Simulation summary

rhombohedral AcBiCr2O6 (#146) | r2SCAN+U | avg. Bader charge (Bi) 1.91 e | avg. Bader charge (Cr) 1.86 e | avg. Bader charge (Ac) 2.29 e | avg. Bader charge (O) -1.32 e